Simulation summary

* trigonal C₄Ge₇Si [P3m1, trigonal]: PET-MAD-S 1.6 (machine-learned potential) volume 15.1 Å³/atom
* monoclinic Cl₄CsK₂Rb [P2/m, monoclinic]: PET-MAD-S 1.6 (machine-learned potential) volume 35.1 Å³/atom
* monoclinic Au₈InZn₂ [C2/m, monoclinic]: MACE-MPA-0 (machine-learned potential) volume 17.9 Å³/atom
* trigonal CdHg₃Se₈Zn₄ [P3m1, trigonal], (10-10) in-plane biaxial strain of +1.6%: DFT-PBEsol volume 25.8 Å³/atom
* hexagonal CoSiZr [P6₃mc, hexagonal]: PET-OMat-S (machine-learned potential) volume 15.2 Å³/atom
* orthorhombic NbPd₄Ta [Cmmm, orthorhombic], (001) in-plane biaxial strain of +1%: MACE-MPA-0 (machine-learned potential) volume 16.5 Å³/atom
* tetragonal Co₂NiPd [P4/nmm, tetragonal]: DFT-r2SCAN volume 11.9 Å³/atom
* tetragonal CrNi₃Pt₄ [I4/mmm, tetragonal], -3.6% strain applied along the [001] axis: DFT-r2SCAN (remark: doubtful) volume 13.3 Å³/atom